First-principles data

Calculations on KV2NSe2 in P4/mmm with DFT-r2SCAN yield a density of 4.51 g/cm^3, an energy above the convex hull of competing phases of 42 meV per atom, a cohesive energy of 4.55 eV per atom and a DOS(E_F) of 0.36 per eV per atom.

With DFT-r2SCAN, we obtain for divanadium phosphide (V2P) in Pnnm a density of 5.70 g/cm^3, an energy above the convex hull of competing phases of 18 meV per atom, a cohesive energy of 5.10 eV per atom and a DOS(E_F) of 0.48 per eV per atom.

With DFT-r2SCAN, we obtain for CaLaIn4 in Imm2 a density of 6.32 g/cm^3, an energy above the convex hull of competing phases of 37 meV per atom, a cohesive energy of 3.20 eV per atom and a DOS(E_F) of 0.52 per eV per atom.

With DFT-r2SCAN, we obtain for FeAlGe2 in Cmmm a density of 6.04 g/cm^3, an energy above the convex hull of competing phases of 95 meV per atom, a cohesive energy of 4.03 eV per atom and a DOS(E_F) of 0.30 per eV per atom.

Calculations on CuIn2Si2N5 in Pbcn with DFT-r2SCAN yield a density of 5.62 g/cm^3, an energy above the convex hull of competing phases of 62 meV per atom and a cohesive energy of 4.77 eV per atom.

Calculations on K4BeP2 in Fdd2 with DFT-r2SCAN yield a density of 1.72 g/cm^3, an energy above the convex hull of competing phases of 41 meV per atom and a cohesive energy of 2.47 eV per atom.

With DFT-r2SCAN, we obtain for Al2BN3 in C2 a density of 3.30 g/cm^3, an energy above the convex hull of competing phases of 373 meV per atom and a cohesive energy of 5.80 eV per atom.

With DFT-r2SCAN, we obtain for YHf3N5 in C2/m a density of 10.14 g/cm^3, an energy above the convex hull of competing phases of -11 meV per atom, a cohesive energy of 7.16 eV per atom and a DOS(E_F) of 0.01 per eV per atom.

Calculations on BaZnSbTe4 in I4/mcm with DFT-r2SCAN yield a density of 5.17 g/cm^3, an energy above the convex hull of competing phases of 206 meV per atom, a cohesive energy of 2.78 eV per atom and a DOS(E_F) of 0.12 per eV per atom.

Calculations on LiAgGeO2 in Iba2 with DFT-r2SCAN yield a density of 5.41 g/cm^3, an energy above the convex hull of competing phases of 154 meV per atom and a cohesive energy of 4.20 eV per atom.

Calculations on ZrTiO4 in Cmcm with DFT-r2SCAN yield a density of 4.08 g/cm^3, an energy above the convex hull of competing phases of 165 meV per atom and a cohesive energy of 6.99 eV per atom. In the lab, ZrTiO4 (orthorhombic, Pbcn) shows a density of 5.15 g/cm³ (theoretical density from unit cell).

With DFT-r2SCAN, we obtain for CaCuSnS2 in Pm a density of 4.44 g/cm^3, an energy above the convex hull of competing phases of 36 meV per atom, a cohesive energy of 4.17 eV per atom and a DOS(E_F) of 0.08 per eV per atom.

Calculations on Cu3ZnO4 in P42/mmc with r2SCAN+rVV10 yield a density of 6.08 g/cm^3, an energy above the convex hull of competing phases of 40 meV per atom and a cohesive energy of 4.16 eV per atom.

With r2SCAN+rVV10, we obtain for MoSn3As6 in P21 a density of 6.88 g/cm^3, an energy above the convex hull of competing phases of 68 meV per atom, a cohesive energy of 3.56 eV per atom and a DOS(E_F) of 0.29 per eV per atom.

Calculations on Ti4Mn6AlGe in P-3m1 with DFT-r2SCAN yield a density of 5.99 g/cm^3, a cohesive energy of 4.05 eV per atom and a DOS(E_F) of 0.848 per eV per atom.

Calculations on YFe5 in F-43m with DFT-r2SCAN yield a density of 7.06 g/cm^3, an energy above the convex hull of competing phases of 107 meV per atom, a cohesive energy of 4.48 eV per atom and a DOS(E_F) of 1.13 per eV per atom.

With DFT-r2SCAN, we obtain for InRhVO6 in P-1 a density of 5.57 g/cm^3, an energy above the convex hull of competing phases of 49 meV per atom, a cohesive energy of 5.07 eV per atom and a DOS(E_F) of 0.11 per eV per atom.

With DFT-r2SCAN, we obtain for BaAgZnO3 in Cmcm a density of 6.06 g/cm^3, an energy above the convex hull of competing phases of 31 meV per atom and a cohesive energy of 4.08 eV per atom.

Calculations on TiGe3 in Cmcm with DFT-r2SCAN yield a density of 6.58 g/cm^3, an energy above the convex hull of competing phases of 150 meV per atom, a cohesive energy of 4.26 eV per atom and a DOS(E_F) of 0.30 per eV per atom.

Calculations on Fe2Ti8O19 in P-1 with r2SCAN+U yield a density of 4.37 g/cm^3 and an energy above the convex hull of competing phases of 21 meV per atom.

With r2SCAN+rVV10, we obtain for MnFeSe2I in C2/m a density of 5.03 g/cm^3, an energy above the convex hull of competing phases of 62 meV per atom and a cohesive energy of 3.61 eV per atom.

With DFT-r2SCAN, we obtain for Zn3ZrS5 in Pmma a density of 4.05 g/cm^3, an energy above the convex hull of competing phases of 65 meV per atom and a cohesive energy of 3.95 eV per atom.

With DFT-r2SCAN, we obtain for CoSnGe in P21 a density of 6.66 g/cm^3, an energy above the convex hull of competing phases of 90 meV per atom, a cohesive energy of 3.94 eV per atom and a DOS(E_F) of 0.14 per eV per atom.

Calculations on Mg2CoIr5B2 in P4/mbm with DFT-r2SCAN yield a density of 14.17 g/cm^3, an energy above the convex hull of competing phases of -35 meV per atom, a cohesive energy of 6.03 eV per atom and a DOS(E_F) of 0.35 per eV per atom.